Computed values

We ran r²SCAN on r²SCAN+rVV10 geometries on a surface O atom (bonded to H and 3 Mg, and to In of the adsorbate; donating 2 H bonds to O; 0.2 Å above the adsorbate-free surface's top heavy atom) beside intact adsorbed InMe3 on hydroxylated MgO(111), with 13.1 bridging OH per nm² (coverage 1.09 per nm²) and found that its O Bader charge (ground state) is -1.46 e and its net Bader charge of the core-ionized oxygen atom, core-hole charge included is -0.94 e.
We ran r²SCAN on r²SCAN+rVV10 geometries on a surface O atom (bonded to H and Si, and to Ni of the adsorbate; 0.3 Å below the adsorbate-free surface's top heavy atom) beside the adsorbed product of the step O-Ni(C5H5)* + H2S → O-Ni(SH)* + CpH (earlier: NiCp2 binds at O-H and loses Cp as CpH) on α-cristobalite SiO<sub>2</sub>(101) with 4.9 Q³ silanols/nm² (θ = 0.61 nm⁻²) (remark: the product may have lower forms) and found that its O Bader charge (ground state) is -1.40 e and its net Bader charge of the core-ionized oxygen atom, core-hole charge included is -0.89 e.
When a surface O atom (bonded to H and 2 Hf; accepting an H bond from O; 0.2 Å below the adsorbate-free surface's top heavy atom) beside reacted HCl (split into Cl (on Hf) and H (on O)) on hydroxylated (001) face of monoclinic-phase HfO<sub>2</sub> bearing 7.6 bridging OH groups per square nanometer (θ = 0.95 nm⁻²) is calculated with r²SCAN on r²SCAN+rVV10 geometries (remark: other products may be lower), the O Bader charge (ground state) is -1.38 e and the net Bader charge of the core-ionized oxygen atom, core-hole charge included is -0.94 e.
We ran DFT (r2SCAN) on Ta on Hf's site next to a vacancy of O in HfZrO4 (Pc) (polar orthorhombic phase, Hf and Zr in alternate (001) planes, charge -1, on the O site with 2 Hf at 2.12 to 2.24 Å and 2 Zr at 2.15 to 2.26 Å) (remark: the vacancy's electrons may be shared out unevenly) and found that its q<sub>Bader</sub>(O) averaged over 2 atoms 2.0 Å from the defect center is -1.33 e, its Bader partial charge q on one oxygen atom lying 2.2 Å from the defect center is -1.34 e, its Bader partial charge q on one zirconium atom lying 2.4 Å from the defect center is 2.27 e, its Bader partial charge q on one hafnium atom lying 2.5 Å from the defect center is 2.41 e, its Bader partial charge q on one zirconium atom lying 2.6 Å from the defect center is 2.36 e and its Bader partial charge q on one oxygen atom lying 2.6 Å from the defect center is -1.32 e.
When the vacancy–Be complex (Va<sub>O</sub>–Be<sub>Ga</sub>) in monoclinic Ga<sub>2</sub>O<sub>3</sub> (charge +1, on the O site with 3 Ga at 1.84 to 1.94 Å and the Ga site with 4 O at 1.84 to 1.87 Å, atom: O with 1 Be at 1.58 Å and 3 Ga at 2.05 to 2.06 Å, 1.6 Å from the defect) is calculated with DFT (r2SCAN), the net Bader charge on O in the ground state is -1.45 e and the O Bader charge variation ΔQ with respect to the perfect lattice is -0.14 e.
We ran DFT (r2SCAN) on the vacancy–Ge complex (Va<sub>La</sub>–Ge<sub>La</sub>) in hexagonal La<sub>2</sub>O<sub>3</sub> (q = -2) and found that its Bader partial charge q on one oxygen atom lying 1.3 Å from the defect center is -1.34 e, its Bader partial charge q on one oxygen atom lying 1.9 Å from the defect center is -1.34 e, its q<sub>Bader</sub>(O) averaged over 2 atoms 2.9 Å from the defect center is -1.36 e, its q<sub>Bader</sub>(O) averaged over 2 atoms 3.1 Å from the defect center is -1.33 e, its Bader partial charge q on one lanthanum atom lying 3.2 Å from the defect center is 2.09 e and its Bader partial charge q on one lanthanum atom lying 3.3 Å from the defect center is 2.09 e.
When a surface O atom (bonded to 2 Ti, and to Si of the adsorbate; 0.2 Å above the adsorbate-free surface's top heavy atom) beside reacted SiH2I2 (split into H2ISi (on O and Ti) and I (on Ti)) on bare (101) surface of anatase TiO<sub>2</sub> (θ = 0.86 nm⁻²) is calculated with r²SCAN on r²SCAN+rVV10 geometries (remark: other products may be lower), the O Bader charge (ground state) is -1.47 e and the net Bader charge of the core-ionized oxygen atom, core-hole charge included is -0.89 e.
We ran r²SCAN on r²SCAN+rVV10 geometries on an O atom (bonded to C) of intact adsorbed CO on bare (-111) surface of monoclinic ZrO<sub>2</sub> (θ = 0.75 nm⁻²) and found that its O Bader charge (ground state) is -1.11 e.
We ran DFT (r2SCAN) on an O atom (bonded to 3 Hf at 2.11 to 2.25 Å and 1 Ta at 2.23 Å; 3.8 Å from the defect's centre; 2.2 Å into the monoclinic HfO2(001) from the electrode's outer plane) at an O vacancy (2.1 Å into the monoclinic HfO2(001) from the electrode's outer plane) in a stack of monoclinic HfO<sub>2</sub>(001) film with TaC(001) top and bottom electrodes (remark: one small model of the interface; the stack has a lower, rebuilt form; atoms move off their sites) and found that its O Bader charge (ground state) is -1.38 e and its screening charge (electrons gained) on the core-hole atom in bands within roughly 1 eV of E<sub>F</sub> is 0.00.
We ran r²SCAN on r²SCAN+rVV10 geometries on an O atom (in C2H6AlO; bonded to H and Al) of the adsorbed product of the step O-AlEt2* + H2O → O-AlEt(OH)* + C2H6 (earlier: AlEt3 monomer binds at O-H and loses Et as C2H6) on a-Ta<sub>2</sub>O<sub>5</sub> functionalized with OH at 4.7 groups/nm² (θ = 0.79 nm⁻²) (remark: one small patch, and a learned potential made the glass; the surface is metastable, as it has a lower form; the product may have lower forms) and found that its O Bader charge (ground state) is -1.44 e, its net Bader charge of the core-ionized oxygen atom, core-hole charge included is -0.79 e and its ΔN<sub>Bader</sub> of the adsorbate (core-hole state minus ground state, overestimates charge transfer) is 0.11.
When the vacancy–Al complex (Va<sub>O</sub>–Al<sub>Y</sub>) in cubic O<sub>3</sub>Y<sub>2</sub> (charge -2, on the Y site with 6 O at 2.25 to 2.33 Å, atom: O with 1 Al at 1.83 Å and 3 Y at 2.28 to 2.39 Å, 1.8 Å from the defect) is calculated with DFT (r2SCAN) (remark: the vacancy's electrons may be shared out unevenly), the net Bader charge on O in the ground state is -1.58 e and the O Bader charge variation ΔQ with respect to the perfect lattice is -0.11 e.
We ran DFT (r2SCAN) on O at a vacancy trap on the C sublattice of CTi (Fm-3m) (O coordinated by 6 Ti) and found that its net Bader charge of oxygen is -1.39 e and its Bader atomic volume of oxygen is 10.8 Å³.
We ran r²SCAN on r²SCAN+rVV10 geometries on a surface O atom (bonded to H and 2 Al, and to In of the adsorbate; donating 2 H bonds to O; 0.2 Å above the adsorbate-free surface's top heavy atom) beside intact adsorbed In(acac)3 on hydroxylated α-Al2O3(0001), with 15.3 bridging OH per nm² (coverage 0.73 per nm²) and found that its O Bader charge (ground state) is -1.45 e and its net Bader charge of the core-ionized oxygen atom, core-hole charge included is -1.09 e.